DFT (r2SCAN) predicts that the (11-20) surface of AlAs4B3 (R3m, no. 160) (film 5.2 angstroms in thickness) has a surface energy of 1.1 J/m2.
hybrid DFT (HSE06) gives the (010) surface of SrRh2B2 (Fddd) (9.3 Å film) a density of states within about 0.2 eV of the Fermi level of 0.336 states/eV per atom.
r2SCAN+D3(BJ) gives a nanosheet of Se4TeV (C2/m, no. 12) (4-layer stack) a net moment of 0.2 μB/atom.
DFT-LDA predicts that the (10-10) surface of BeCs4P2 (R-3m, no. 166) (film 8.6 angstroms in thickness) has an electron affinity of 1.5 eV.
DFT (PBEsol) predicts that VRh2 (Pnma) has a calculated band gap of 0.0 eV.
hybrid DFT (HSE06) gives Hf11N16Ti (Pm, no. 6) a mean distance from Hf to its 6 nearest neighbours of 2.218 Å and a mean distance from Ti to its 6 nearest neighbours of 2.154 Å.
WC gives aluminum replacing zinc in CNi6Zn2 (Fm-3m, no. 225) (1-in-8 replacement) (remark: doubtful: it includes the strain energy of another functional's geometry) a substitution energy of -0.9 eV.
HSEsol predicts that MgZrIrAl (F-43m) has a calculated smallest direct gap of 1.984 eV and a hole mass (harmonic mean over directions) of 0.562 m_e.
PET-MAD-S 1.6 (machine-learned potential) predicts that Li3Ba2NbN4 (C2/c) has a volume of 15 Å³/atom.
DFT (PBEsol) predicts that hafnium replacing tungsten in C3W2Zr2 (R-3m, no. 166) (1-in-8 replacement) has a substitution energy of -0.7 eV.
DFT (PBEsol) gives arsenic replacing antimony (8-fold site) in La3Sb5Ti (P63/mcm, no. 193) (1-in-20 replacement) a substitution energy of -0.1 eV.
MS-B86bl gives a nanosheet of SSi (Cmc21, no. 36) (1-layer) an electron affinity of 4.4 eV.
DFT (PBEsol) gives PtNiGa (C2/m) a volume of 13 Å³/atom.
hybrid DFT (HSE06) gives a neutral H interstitial in In3Ga3PSb5 (Cm) (36-atom cell) a calculated widest gap near the Fermi level of 0.495 eV and a calculated gap between filled and empty levels of 0.000 eV.
hybrid DFT (HSE06) gives the (110) surface of Hf4MgN5 (I4/m, no. 87) (film 10.0 angstroms in thickness) a work function of 2.7 eV.
rVV10 predicts that SbGaTe3 (P21/m) has a volume of 34 Å³/atom.
hybrid DFT (HSE06) predicts that the (101) surface of Cu4Ga4Sr (I4/m, no. 87) (film 7.9 angstroms in thickness) has a density of states within about 0.2 eV of the Fermi level of 0.335 states/eV per atom.
DFT-LDA predicts that CoNiRh8 (P2/m, no. 10) has a calculated band gap of 0.0 eV.
hybrid DFT (HSE06) predicts that NbTa (Fd-3m, no. 227) has a density of states within about 0.4 eV of the Fermi level of 1.151 states/eV per atom.
optB86b-vdW gives the (100) surface of Ni2Si2TiW (P21/m, no. 11) (film 12.1 angstroms in thickness) a density of states within about 0.2 eV of the Fermi level of 0.700 states/eV per atom.
r2SCAN+SOC gives neutral hydrogen in an interstitial position in Nb2Ti3 (I4/mmm, no. 139) (simulation box of 25 atoms) a density of states within about 0.4 eV of the Fermi level of 1.347 states/eV per atom.
DFT-LDA predicts that the (010) surface of Cd3ZnS2Se2 (Amm2) (5.3 Å film) has an electron affinity of 3.9 eV.
DFT (r2SCAN) gives Au2Ag3 (Fdd2) a volume of 18 Å³/atom.
r2SCAN+D3(BJ)-ATM gives the (10-10) surface of Ag3Mg4Pd2 (P-3m1, no. 164) (film 11.7 angstroms in thickness) a surface energy of 1.4 J/m2.
MACE-MPA-0 (machine-learned potential) gives the (0001) surface of NOZr3 (R-3, no. 148) (film 15.6 angstroms in thickness) a surface energy of 1.4 J/m2.
When undoped O5V2 (Pmmn) is measured, the band gap is 2.2 eV. HSE06+D3(BJ) gives gadolinium replacing vanadium (9-fold site) in β-O5V2 (1-in-8 replacement) a calculated widest gap near the Fermi level of 2.472 eV, a calculated gap between filled and empty levels of 2.472 eV, a net spin moment of the cell of 7 μB and a largest spin moment on one atom of 6.847 μB.
DFT (PBEsol) gives the (110) surface of FeGaHfIr (F-43m, no. 216) (film 8.7 angstroms in thickness) a net moment of 0.2 μB/atom.
DFT (PBEsol) predicts that MnPRh (Pnma, no. 62) has a density of states within about 0.4 eV of the Fermi level of 0.413 states/eV per atom, a spin polarisation near the Fermi level of -20.14 % and a largest spin moment on one atom of 3.012 μB.
DFT (r2SCAN) gives the (001) surface of AlCu5Pt4 (P-1, no. 2) (film 11.5 angstroms in thickness) a work function of 5.0 eV.
DFT (PBEsol) gives a neutral zirconium monovacancy (13-fold site) in OSc3Zr (Cm, no. 8) (30-atom supercell, elemental reference states) a defect formation energy of 2.1 eV.
hybrid DFT (HSE06) predicts that a neutral strontium monovacancy (next to 12 Pd, 3 Sr and 1 Y) in Pd8Sr3Y (Cm, no. 8) (36-atom supercell, elemental reference states) (remark: doubtful: it includes the strain energy of another functional's geometry) has a defect formation energy of 0.7 eV.
MEAM (force field) predicts that the (101) surface of CrNi5 (P4/mmm, no. 123) (film 9.5 angstroms in thickness) has a surface energy of 2.0 J/m2.